{"formula": "hexagonal Ru(0001) on top of cubic Li2S(111)", "xc": "r2SCAN+rVV10", "d_min (film–substrate) [Å]": 2.54, "interfacial dipole [eV]": 2.83}
{"formula": "a-Al0.5Zn0.5O0.76N0.33 on GaN", "xc": "r2SCAN", "remark": "a learned potential made the glass", "dielectric layer mass density [g/cm³]": 3.73, "electronic dielectric constant of the gate insulator": 3.44}
{"formula": "I4/mmm In(101) on Pm-3m CsBr(110)", "xc": "r2SCAN+rVV10", "d_min (film–substrate) [Å]": 3.17, "interfacial dipole [eV]": 0.941}
{"formula": "tetragonal Ir2GaAl", "sg": "P4/mmm, #123", "case": "(102) surface plane", "xc": "PBEsol", "work function [eV]": 5.08}
{"formula": "tetragonal MoO2(100) contact on chalcopyrite AgAlTe2(103), fit 2", "xc": "r2SCAN+rVV10 with HSE06 band edges", "remark": "this method failed a lab check: a barrier's change between two metals on one substrate", "n-type SBH [eV]": 1.56, "p-type SBH [eV]": 0.403}
{"formula": "InAs/Al0.5625Ga0.4375As0.1875Sb0.8125 interface, coherently strained to (001)-oriented InP", "xc": "HSE06+SOC", "conduction band offset Ec(Al0.5625Ga0.4375As0.1875Sb0.8125) − Ec(InAs) [eV]": 1.15, "valence band offset Ev(InAs) − Ev(Al0.5625Ga0.4375As0.1875Sb0.8125) [eV]": -0.333, "theoretical bandgap of InAs [eV]": 0.319, "theoretical bandgap of Al0.5625Ga0.4375As0.1875Sb0.8125 [eV]": 1.13}
{"formula": "tetragonal SnO2(101) on top of hexagonal WSe2(0001)", "xc": "r2SCAN+rVV10", "ideal work of separation (W_sep) [J m-2]": 0.480, "d_min (film–substrate) [Å]": 2.88, "interfacial dipole [eV]": 0.817}
{"formula": "cubic K2Se(110) on top of tetragonal BaSrTi2O6(100) [perovskite (110)]", "xc": "r2SCAN+rVV10", "ideal work of separation (W_sep) [J m-2]": 0.589, "d_min (film–substrate) [Å]": 2.65, "interfacial dipole [eV]": -0.997}
{"formula": "In0.5Ga0.5As/InAs0.25P0.75 on InAs0.25P0.75(001)", "xc": "HSE06+SOC", "conduction band offset Ec(InAs0.25P0.75) − Ec(In0.5Ga0.5As) [eV]": 0.200, "valence band offset Ev(In0.5Ga0.5As) − Ev(InAs0.25P0.75) [eV]": 0.327, "theoretical bandgap of In0.5Ga0.5As [eV]": 0.555, "theoretical bandgap of InAs0.25P0.75 [eV]": 1.08}
{"formula": "Fm-3m Mg2Ge(110) on Pm-3m Ca3PN(110)", "xc": "r2SCAN+rVV10", "ideal work of separation (W_sep) [J m-2]": 1.21, "d_min (film–substrate) [Å]": 2.04, "interfacial dipole [eV]": 1.73}
{"formula": "Fd-3m LaNi2(100) on Cmc21 MoP2(010)", "xc": "r2SCAN+rVV10", "ideal work of separation (W_sep) [J m-2]": 2.82, "d_min (film–substrate) [Å]": 2.16, "ΔΦ (LaNi2 relative to MoP2) [eV]": -2.48}
{"formula": "TiO2(101) (I4_1/amd) on top of tetragonal Ba3SiO5(110)", "xc": "r2SCAN+rVV10", "ideal work of separation (W_sep) [J m-2]": 1.61, "d_min (film–substrate) [Å]": 1.78, "interfacial dipole [eV]": 3.01}
{"formula": "a-HfO2/AuSr interface", "xc": "r2SCAN", "remark": "a learned potential made the glass", "work function of the metal surface exposed by separating the interface [eV]": 2.58, "work per unit area to separate the interface without relaxation [J m-2]": 2.08}
{"formula": "tetragonal NdOBr(001) on top of cubic CdTe(100)", "xc": "r2SCAN+rVV10", "ideal work of separation (W_sep) [J m-2]": 0.188, "d_min (film–substrate) [Å]": 3.23, "interfacial dipole [eV]": -0.354}
{"formula": "orthorhombic MgSiN2(010)/pyroxene-type BiGaO3(010) junction, fit 2", "xc": "r2SCAN+rVV10 with HSE06 band edges", "valence band offset Ev(MgSiN2) − Ev(BiGaO3) [eV]": 0.835, "conduction band offset Ec(MgSiN2) − Ec(BiGaO3) [eV]": 3.48}
{"formula": "GeO2(110) (rutile structure) covered by Ni(111)", "xc": "r2SCAN+rVV10", "film–substrate separation [Å]": 1.74}
{"formula": "hexagonal Ti(0001) on top of tetragonal HfO2(100), fit 4", "xc": "r2SCAN+rVV10", "d_min (film–substrate) [Å]": 1.98, "interfacial dipole [eV]": 2.77}
{"formula": "trigonal ZrS2(0001)/hexagonal ZnS(0001)A junction, fit 2", "xc": "r2SCAN+rVV10 with HSE06 band edges", "valence band offset Ev(ZrS2) − Ev(ZnS) [eV]": 0.838, "conduction band offset Ec(ZrS2) − Ec(ZnS) [eV]": -0.933}
{"formula": "cubic Li2Se(111)/cubic CdS(111)B junction, fit 3", "xc": "r2SCAN+rVV10 with HSE06 band edges", "valence band offset Ev(Li2Se) − Ev(CdS) [eV]": 0.0640, "conduction band offset Ec(Li2Se) − Ec(CdS) [eV]": 1.63}
{"formula": "Pnma CaSnO3(001) on F-43m GaAs(110)", "xc": "r2SCAN+rVV10", "ideal work of separation (W_sep) [J m-2]": 1.36, "d_min (film–substrate) [Å]": 1.96, "interfacial dipole [eV]": -1.27}
{"formula": "P42/mnm Ti2N(210) on F-43m ZnS(110)", "xc": "r2SCAN+rVV10 with HSE06 band edges", "remark": "this method failed a lab check: a barrier's change between two metals on one substrate", "n-type SBH [eV]": 1.42, "p-type SBH [eV]": 1.98}
{"formula": "hexagonal Cr2AlC(0001) on top of orthorhombic AlGaN2(100) [wurtzite (11-20)]", "xc": "r2SCAN+rVV10", "d_min (film–substrate) [Å]": 1.97, "interfacial dipole [eV]": 0.0353}
{"formula": "hexagonal Ti6BeGe2", "sg": "P-62m, #189", "xc": "r2SCAN", "rigidity modulus [GPa]": 86, "modulus of elasticity [GPa]": 213}
{"formula": "cubic KMgF3(110)/cubic SrTiO3(110) junction, fit 2", "xc": "r2SCAN+rVV10 with HSE06 band edges", "valence band offset Ev(KMgF3) − Ev(SrTiO3) [eV]": -3.36, "conduction band offset Ec(KMgF3) − Ec(SrTiO3) [eV]": 3.10}
{"formula": "rhombohedral Ni3C(10-14) on top of cubic Ir(110)", "xc": "r2SCAN+rVV10", "ideal work of separation (W_sep) [J m-2]": 5.21, "d_min (film–substrate) [Å]": 2.03, "ΔΦ (Ni3C relative to Ir) [eV]": -0.229}
{"formula": "R-3c Ga2O3(0001) on R-3 ZnPdF6(0001), fit 2", "xc": "r2SCAN+rVV10 with HSE06 band edges", "valence band offset Ev(Ga2O3) − Ev(ZnPdF6) [eV]": 2.04, "conduction band offset Ec(Ga2O3) − Ec(ZnPdF6) [eV]": 2.77}
{"formula": "a-SiO2/(Cs,Mg)Ox/a-HfO2 (Cs:Mg = 75:25 in the interlayer)", "xc": "r2SCAN", "remark": "a learned potential made the glass", "extra thickness [Å]": 3.33, "energy per cation relative to the crystalline oxide [eV]": -1.22}
{"formula": "ZnIn2SnN4", "sg": "Pmn21", "xc": "r2SCAN", "volume per atom [A^3/atom]": 14.5}
{"formula": "orthorhombic TlI(010)/cubic BaSnO3(110) junction", "xc": "r2SCAN+rVV10 with HSE06 band edges", "valence band offset Ev(TlI) − Ev(BaSnO3) [eV]": 1.85, "conduction band offset Ec(TlI) − Ec(BaSnO3) [eV]": 1.52}
{"formula": "cubic SrTiO3(100) on top of cubic LaP(100)", "xc": "r2SCAN+rVV10", "ideal work of separation (W_sep) [J m-2]": 0.968, "d_min (film–substrate) [Å]": 2.40, "interfacial dipole [eV]": 0.133}
{"formula": "Fm-3m Ag(100) on P21/c TaON(11-1)", "xc": "r2SCAN+rVV10", "d_min (film–substrate) [Å]": 2.23, "interfacial dipole [eV]": -0.112}
{"formula": "Zr3Ti3BeGe2", "sg": "P-62m", "xc": "PBEsol", "magnetic moment per atom [μ_B/atom]": 0.00}